Calculated properties

Si-terminated HfSi(210) slab with SiBr adsorbed (bulk axes b < c < a) by r2SCAN+rVV10//rev-vdW-DF2 (remark: the same calculation in rev-vdW-DF2 missed its lab check; some starts fell apart, so it may be short-lived) => ΔE_f (vs. SiH₄(g), HBr(g), H₂(g)) -1.36 eV
SiH on O-precovered Mo(110) (10.7 O/nm²), 1.12 nm² cell by r2SCAN+rVV10//rev-vdW-DF2 (remark: the same calculation in rev-vdW-DF2 missed its lab check on clean surfaces; the layer has a lower arrangement that the search missed) => reaction energy of formation from gaseous SiH₄ and gaseous H₂ -1.08 eV, change in adsorption energy relative to the clean surface (positive = weaker binding) 0.55 eV
atomic H on Rh(111) by rev-vdW-DF2 (remark: this method missed its lab check) => ΔE_f (vs. H₂(g)) -0.52 eV
RuH(PF₃) on Al-terminated RuAl(100) by rev-vdW-DF2 (remark: this method missed its lab check) => formation energy (reference phases: Ru(s), HF(g), PH₃(g), H₂(g)) -2.43 eV
O vacancy near the interface of Hf₀.₅Zr₀.₅O₂/SiO₂ on Si(001), 0.1 Å into the amorphous SiO2 from interface 3, the second interface of SiO2 with Hf0.5Zr0.5O2, at a site bonded to 2 Hf + 1 Zr, Fermi level at the VBM of Si, against O2 molecules by HISS (remark: one site in one model; not checked against measurements) => E_form(q = +1) 5.76 eV, E_form(q = 0) 6.29 eV
SiICH₂CHCH₂/RhSi(011) (MnP-type, Si-terminated, axes b < a < c) by r2SCAN+rVV10//rev-vdW-DF2 (remark: the same calculation in rev-vdW-DF2 missed its lab check) => formation energy (gas-phase reference states: CH₄, SiH₄, HI, H₂) 0.40 eV
cyclo[CCCHCHCHCH] on Ru/Si-terminated CsCl-type RuSi(110) by rev-vdW-DF2 (remark: this method missed its lab check) => reaction energy of formation from gaseous CH₄ and gaseous H₂ 6.98 eV
F on O's site in amorphous In-Ga-Zn oxide (In:Ga:Zn = 1:1:4), at an O site originally bonded to Ga at 1.85 Å, Ga at 1.85 Å, Zn at 1.92 Å, Fermi level at the conduction band minimum, against ½F2 and ½O2 by DFT-HSE06 (remark: a learned potential made the glass; not checked against measurements; one site in one model) => E_form, charge state +1 -0.31 eV
star-C4 adsorbed on Al-terminated Al3Ta(110), star-C4: three bare carbon atoms around a fourth by r2SCAN+rVV10//rev-vdW-DF2 (remark: the same calculation in rev-vdW-DF2 missed its lab check) => reaction energy of formation from gaseous CH₄ and gaseous H₂ 8.27 eV
N on O's site in amorphous InGaZnO4 (cooled at 270 K/ps), at an O site originally bonded to Zn at 1.93 Å, In at 2.06 Å, In at 2.13 Å, Fermi level at the conduction band minimum, against ½N2 and ½O2 by DD-PBE0 (remark: a learned potential made the glass; not checked against measurements, and a related check on crystals missed; one site in one model) => E_form, charge state -1 4.38 eV
TiN adsorbed on N/Ti-terminated TiN(100) by rev-vdW-DF2 (remark: this method missed its lab check) => ΔE_f (vs. Ti(s), NH₃(g), H₂(g)) 1.05 eV
F at an interstitial site in amorphous In-Ga oxide (In:Ga = 1:1 at. ratio), at a site where it rests at charge -1 as a fluoride ion, with F bonded to In at 2.26 Å, In at 2.30 Å, Fermi level at the conduction band minimum, against ½F2 by HISS (remark: a learned potential made the glass; not checked against measurements; one site in one model) => E_form, charge state -1 -3.35 eV